## monoclinic hafnium(IV) oxide, Tc replacing Hf, charge -1, spin 1, about C1 symmetry, nucleus: Hf with 7 O at 2.04 to 2.24 Å, 3.15 Å from the atom with the most spin
DD-PBE0 on HSE06 geometries results
remark: hardly checked against measurements for such a metal; the isotropic part lacks core polarization
isotropic ¹⁷⁷Hf hyperfine coupling a: 9.96 MHz
axial ¹⁷⁷Hf hyperfine coupling b (A∥ = a + 2b): -0.27 MHz